| crystal | case | functional | remark | result |
|---|---|---|---|---|
| the reaction CNC(CH3)NCHO* → CHNC(CH3)NC* + O* on Ir(111) | - | r2SCAN+rVV10//rev-vdW-DF2 | the same calculation in rev-vdW-DF2 missed its lab check | E_a from the adsorbed reactant 1.13 eV |
| CHC(C)C* → CHCC* + C* on Ru(10-15) | - | rev-vdW-DF2 | this method missed its lab check | E_a from the adsorbed reactant 0.61 eV |
| reaction MoO2(acac)2* → MoO2(acac)* + acac* on Mo(321) | acac: acetylacetonate | RPBE//rev-vdW-DF2 | the barrier may be far too high, as the path may not begin at the reactant's lowest pose; the saddle is mainly another motion than the bond's breaking | E_a from the adsorbed reactant 1.09 eV; apparent activation barrier, referenced to the gas-phase reactant -2.19 eV |
| decomposition of surface-bound SiClN(CH3)2 to surface-bound N(CH3)2 and SiCl on silicon-terminated C54-TiSi2(111) | - | optB88-vdW//rev-vdW-DF2 | the same calculation in rev-vdW-DF2 missed its lab check | E_a from the adsorbed reactant 0.59 eV |
| the reaction MoOI* → MoO* + I* on Si-terminated tetragonal MoSi2(112) | - | rev-vdW-DF2 | this method missed its lab check | E_a from the adsorbed reactant 0.45 eV |
| Al(CH3CH(CH2)CH3)(Cp)* → Al(Cp)* + CH3CH(CH2)CH3* on Al/Ni-terminated NiAl(110) | - | rev-vdW-DF2 | this method missed its lab check | E_a from the adsorbed reactant 0.36 eV |
| elementary step CH2NH* + * → CH2* + NH* on W(110) | - | RPBE//rev-vdW-DF2 | - | E_a from the adsorbed reactant 0.69 eV; apparent activation barrier, referenced to the gas-phase reactant -1.26 eV |
| elementary step RhH(CO)2* + * → RhH(CO)* + CO* on Rh(111) | - | optB88-vdW//rev-vdW-DF2 | the same calculation in rev-vdW-DF2 missed its lab check | E_a from the adsorbed reactant 0.21 eV |
| CH4(ads) → CH3(ads) + H(ads) on Si-terminated tetragonal WSi2(112) | - | r2SCAN+rVV10//rev-vdW-DF2 | the same calculation in rev-vdW-DF2 missed its lab check | E_a from the adsorbed reactant 1.41 eV; apparent activation barrier, referenced to the gas-phase reactant 1.27 eV |
| Al(C2H5)2F(a) → Al(C2H5)F(a) + C2H5(a), RhAl(110), Al/Rh termination | - | rev-vdW-DF2 | this method missed its lab check | E_a from the adsorbed reactant 0.15 eV; apparent activation barrier, referenced to the gas-phase reactant -1.75 eV |
| ligand dissociation on N/Ti-terminated TiN(100) (*Ti(cyclo[CCHCHCHCH])Cl3 → *TiCl3 + *cyclo[CCHCHCHCH]) | - | rev-vdW-DF2 | this method missed its lab check; close to its periodic image, so may depend on the cell's size | E_a from the adsorbed reactant 1.99 eV |
| reaction N2* → 2 N* on Si-terminated ZrSi2(021) (axes c < a < b) | - | RPBE//rev-vdW-DF2 | - | E_a from the adsorbed reactant 1.41 eV; apparent activation barrier, referenced to the gas-phase reactant 1.44 eV |